[HSE06 on r2SCAN geometries] am-InGaZnO4, Zn atom (neighbours O at 1.90, 1.96 and 1.98 Å; nearest metal Zn at 3.14 Å; 2.8 Å from the defect) at interstitial H (charge +1; as a hydroxyl; nearest metals Zn at 2.3 Å, Ga at 2.4 Å, Zn at 2.8 Å, In at 3.0 Å and Ga at 3.1 Å) (remark: such values missed their lab check; a learned potential made the glass; the structure isn't a minimum in HSE06; includes a lasting rearrangement of the glass): ⁶⁷Zn quadrupolar coupling constant C_Q = 34.0 MHz, asymmetry parameter of the nuclear quadrupole interaction = 0.66